DFT results

When monoclinic BaFe₂(PO₄)₂ (#5) is calculated with DFT (r2SCAN), the E_f is -2.4 eV/atom.
We ran DFT (r2SCAN) on RbNaLi4Sb2 (R-3m) and found that its E_f is -0.7 eV/atom.
When monoclinic Sc₂AlTe₂Br₅ (#12) is calculated with r²SCAN+D4, the E_f is -1.5 eV/atom.
When orthorhombic U₃Pt₃Ga₈ (#44) is calculated with DFT (r2SCAN), the E_f is -0.6 eV/atom.
We ran r²SCAN+rVV10 on tetragonal Tl₄TeO₅ (#76) and found that its E_f is -1.0 eV/atom.
When hexagonal TaBe₄C₃ (#194) is calculated with DFT (r2SCAN), the E_f is -0.3 eV/atom.
When hexagonal Y₃Pt₂HgIn₃ (#189) is calculated with DFT (r2SCAN), the E_f is -0.9 eV/atom.
When Cd3AsI3 (Pmm2) is calculated with r²SCAN+rVV10, the E_f is -0.5 eV/atom.
We ran DFT (PBE) on monoclinic CaAl₂SiO₆ (#5) and found that its E_f is -3.0 eV/atom. As measured, CaAl2SiO6 (Ca-Tschermak clinopyroxene, C2/c) has a formation enthalpy of -3280.2 kJ/mol (298 K).
When orthorhombic Y₁₃Ni₂Ga₄ (#71) (no spin) is calculated with DFT (r2SCAN), the E_f is -0.3 eV/atom.
When rhombohedral KMg₄P₃ (#166) is calculated with r²SCAN+rVV10, the E_f is -0.8 eV/atom.
When Ni6CuBe2 (Immm) is calculated with DFT (r2SCAN), the E_f is -0.1 eV/atom.
We ran r²SCAN+rVV10 on orthorhombic Cs₂LiBr₃ (#47) and found that its E_f is -1.9 eV/atom.
When tetragonal CuCd₂GaSe₄ (#121) is calculated with r²SCANh, the E_f is -0.7 eV/atom.
When 2H-WSeS (P63mc) is calculated with DFT (r2SCAN), the E_f is -0.8 eV/atom.
When rhombohedral AgCd (#146) is calculated with DFT (r2SCAN), the E_f is 0.0 eV/atom. Measurements on AgCd (Pm-3m) find a formation enthalpy of -10.9 kJ/mol (298 K).